Task: estimate the r2SCAN+rVV10 result for SO2/Rh(111), clean surface (coverage 1.01 per nm², intact).
Answer: minimum S-Rh distance between adsorbate S and surface Rh 2.22 Å, minimum O-Rh distance between adsorbate O and surface Rh 2.14 Å and largest change in d(S–O) from the free to the adsorbed molecule 0.091 Å